[r²SCAN ΔSCF on HSE06 geometries] Al2O3 on (001) silicon, O atom (bonded to 2 Si at 1.74 to 1.75 Å and 1 Al at 2.05 Å; 3.2 Å from the defect's centre; 0.1 Å into the amorphous Al2O3 from the interface) at an O vacancy (charge +2; 2.8 Å into the amorphous Al2O3 from the interface) in a stack (remark: atoms' shifts narrowly missed their lab check; one small model of the interface; includes a wider rearrangement of the stack; not converged with the cell's size): O 1s CLS vs. mean BE inside defect-free a-Al2O3 = 1.18 eV
[rev-vdW-DF2] elementary step AlCl4* → AlCl3* + Cl* on D0₂₃-type ZrAl3(110) with Al termination (remark: this method puts whole depositions too far uphill): surface reaction energy ΔE, each adsorbate in its own cell = -0.42 eV
[PBEsol ΔSCF on r²SCAN geometries] beta-Ga2O3 [C2/m], N on O's site next to Zr on Ga's site, charge 0, on the O site with 4 Ga at 1.87 to 2.07 Å and the Ga site with 6 O at 1.94 to 2.07 Å, atom: Zr with 5 O at 2.02 to 2.23 Å and 1 N at 2.11 Å, part of the defect (remark: such values missed their lab check, which had only other elements): Zr 3d core-level shift with respect to Zr_Ga in the +1 charge state = -0.84 eV
[PBEsol on HSE06 geometries] monoclinic hafnia, La–C defect pair (La_Hf–C_O), charge 0, spin 1/2, on the O site with 4 Hf at a mean 2.20 Å, about C1 symmetry, nucleus: O with 3 Hf at 2.02 to 2.14 Å, 4.49 Å from the atom with the most spin: isotropic part of the ¹⁷O hyperfine tensor = -11.5 MHz, axial component of the ¹⁷O hyperfine tensor, (A∥ − A_iso)/2 = -2.82 MHz, electric quadrupole interaction constant eQV_zz/h of O-17 = -0.87 MHz, Voronoi spin population of the atom = 0.018 electrons
[PBEsol] hydroxylated (101) face of α-cristobalite SiO2 with 4.9 OH nm⁻² present as single silanols, band of the Si-O stretch of OH bonded to Si (mixed with the motion of the slab's own bonds; 2 modes per cell) at the reacting site before the step O-HfI3* + NH3 → O-HfI2(NH2)* + HI (earlier: HfI4 binds at O-H and loses I as HI), 1.6 nm² cell (remark: not checked against measurements): IR intensity per cell with the field normal to the surface = 16 km/mol
[r²SCAN] titanium disilicide (TiSi2) [Cmcm, no. 63], freestanding [100]-oriented nanowire, 1.04 nm in diameter,, 21 atoms per repeat, as Ti7Si14, 300 K, current along the wire (remark: not checked against measurements): Sharvin conductance at a Fermi-level offset of -0.2 eV = 6.64 G₀, Sharvin conductance at a Fermi-level offset of -0.1 eV = 7.21 G₀, Sharvin conductance at a Fermi-level offset of +0.1 eV = 5.45 G₀, Sharvin conductance at a Fermi-level offset of +0.2 eV = 2.70 G₀
[G0W0@ωB97X-D3(BJ)//ωB97X-D3(BJ)] gaseous WF3Cl3, name: trichlorotrifluorotungsten (remark: not checked against measurements): E_B of occupied level 13 (numbered from the HOMO, degenerate levels grouped) = 17.3 eV, E_B of occupied level 14 (numbered from the HOMO, degenerate levels grouped) = 17.7 eV, E_B of occupied level 15 (numbered from the HOMO, degenerate levels grouped) = 18.7 eV, E_B of occupied level 16 (numbered from the HOMO, degenerate levels grouped) = 25.7 eV, E_B of occupied level 17 (numbered from the HOMO, degenerate levels grouped) = 26.2 eV, E_B of occupied level 18 (numbered from the HOMO, degenerate levels grouped) = 36.8 eV
[HSE06] Dy2O3 [Ia-3], interstitial K (remark: this charge state isn't settled): closest potassium–oxygen distance, charge state -1 = 2.38 angstrom
[HSE06 (partly with r²SCAN force constants) + T-matrix and Boltzmann transport] zinc blende silicon carbide, In dopant on a C site, charge +1, 2 unpaired electrons, no free-carrier scattering, 1e20 defects/cm³, 300 K, relaxation-time approximation (remark: the same calculation in r2SCAN missed its lab check on dopants that give free carriers; the defect's scattering is probably a little low; leaves out scattering by the defect's spin or reorientation; may not be converged in the phonon mesh; rough, as its electronic state depends on the k-points): frequency at which the cumulative κ_L reaches 50% of its total = 1.9 THz, phonon mean free path at 50% cumulative thermal conductivity = 1100 nm
[PBEsol] NH2/H-terminated GaN(10-10) (one NH2 on each surface Ga, one H on each surface N), band of the antisymmetric N-H stretch of weakly hydrogen-bonded NH2 bonded to Ga (4 modes per cell) at the reacting site before the step N-H* + HfCl4 → N-HfCl3* + HCl, 1.0 nm² cell (remark: not checked against measurements; rough, from few k-points): I_IR per cell (in-plane, x + y) = 100 km/mol
[transition-state theory on RPBE//r²SCAN+rVV10] otherwise unpassivated InN(10-10) surface, reaction NH3(g) + H* → NH2* + H2(g) (exchange with a surface group; the molecule's H atom bonds to the surface group's H atom, and the rest of the molecule stays on the surface) at a surface In atom, 1.61 nm² cell (remark: not checked against measurements; a lower path may exist): log10 r (r in s⁻¹ per free site), from the gas phase at 1 Torr and 400 °C = -1.6, log10 r (r in s⁻¹ per free site), from the gas phase at 1 Torr and 550 °C = -0.7, log10 r (r in s⁻¹ per free site), from the gas phase at 1 Torr and 700 °C = -0.1, log10 of the surface reaction rate constant in s⁻¹, starting from the adsorbed state, at 400 °C = 2.8, log10 of the surface reaction rate constant in s⁻¹, starting from the adsorbed state, at 550 °C = 4.8, log10 of the surface reaction rate constant in s⁻¹, starting from the adsorbed state, at 700 °C = 6.2
[r²SCAN on HSE06 geometries] cubic yttria [Ia-3, no. 206], Sn dopant on an Y site, charge 0, spin 1/2, on the Y site with 6 O at a mean 2.28 Å, about S6 symmetry, nucleus: Y with 6 O at 2.28 to 2.29 Å, 5.3 Å from the atom with the most spin, mean of 6 alike (remark: this charge is never the stable one; the isotropic part lacks core polarization): isotropic hyperfine constant a of yttrium-89 = -2.32 MHz, axial component b of the ⁸⁹Y hyperfine tensor (where A∥ = a + 2b) = -0.06 MHz